Computed values

According to SevenNet-0 (machine-learned potential), NaAgPtCl₆ (P312, no. 149) has a softest optical mode frequency at q = 0 (negative if unstable) of 38.35 cm^-1.

According to HSEsol, Rb2TlPO4 (I-42m) has a softest optical mode frequency at q = 0 (negative if unstable) of -59.13 cm^-1.

At the DFT (r2SCAN) level, In3Al2P3Sb2 (R3m) shows a softest optical mode frequency at q = 0 (negative if unstable) of 30.79 cm^-1.

According to DFT (PBEsol), double perovskite Ba₂ScSbO₆ (biaxial ε∥ = +0.75%, (001) plane) has a softest optical mode frequency at q = 0 (negative if unstable) of 96.89 cm^-1, an average ε∞ of 4.617, a mean long-wavelength refractive index of 2.149 and an optical birefringence (extraordinary minus ordinary) of 0.003.

At the PET-OMat-S (machine-learned potential) level, ordered YHfGe₀.₅Si₀.₅ (P4mm, no. 99) shows a softest optical mode frequency at q = 0 (negative if unstable) of 98.38 cm^-1.

According to HISS, ordered ZnGa₀.₅Al₀.₅ (C2/m, no. 12) (P = 16 GPa) has a softest optical mode frequency at q = 0 (negative if unstable) of 104.1 cm^-1.

According to hybrid DFT (HSE06), Ba₄AuGa (P4/mmm, no. 123) has a softest optical mode frequency at q = 0 (negative if unstable) of 18.14 cm^-1.

According to DFT (PBEsol), Ga₂B₄As₃Sb₃ (P3m1, no. 156) has a softest optical mode frequency at q = 0 (negative if unstable) of 46.63 cm^-1.